Simulation summary

formula, symmetry, system, theory, remark, result
Hf2 Lu4 Na3 O12 Rb1, No. 12, -, r2SCAN, -, bulk modulus B 63 GPa
Au5 Cu2, No. 15, (001) surface, r2SCAN, -, surface energy γ 1.03 J/m2
Cs1 Cu1 Nd2 Se4, No. 63, -, HSE06, 4f levels left out, calculated band gap 1.71 eV
Bi1 Gd1 O16 Zr6, No. 119, -, r2SCAN, the magnetic order is undecided, total magnetic moment per atom 0.29 μB per atom
La1 O6 Ru2 Sr1, No. 31, (100) surface, r2SCAN, -, surface energy γ 1.39 J/m2
Ge3 Y4, No. 220, -, r2SCAN+rVV10, -, enthalpy of formation -1.03 eV atom⁻¹
Al1 O4 Pd1, No. 109, (100) surface, r2SCAN, -, work function Φ 7.29 eV
NaAlSe2, I4/mcm, -, r2SCAN+rVV10, -, enthalpy of formation -1.20 eV atom⁻¹
Ag1 Cu1 K1 Nb1 Se4, No. 40, -, r2SCAN+rVV10, -, total magnetic moment per atom 0.00 μB per atom
BeAlAsTe, Pca21, -, an optimally tuned hybrid (PBE-based), -, short-range HFX fraction α_SR (tuned) 29.7 %; ⟨r²⟩ − ⟨r⟩² of the Wannier function used for tuning 3.01 Å²
In3 Rh4 Ta1, No. 59, (001) surface, RPBE, -, E_ad of H using RPBE -0.12 eV; E_ad of S using RPBE -0.66 eV; DFT-RPBE ΔΔE_ads(H − S) 0.54 eV
Be1 Ga23 Ru8, No. 12, -, r2SCAN, -, total magnetic moment per atom 0.00 μB per atom
K2 Mg1 S2 Se2 Sn1, No. 113, -, PBEsol, -, enthalpy of formation -1.01 eV atom⁻¹
Ba1 Br4 Ca7 N4, No. 160, -, DD-r2SCANH with spin-orbit coupling, -, calculated band gap 3.88 eV
As1 Rb3 Se4, No. 62, (011) surface, r2SCAN, -, surface energy γ 0.20 J/m2
K1 N6 W4, No. 187, -, r2SCAN, -, total magnetic moment per atom 0.00 μB per atom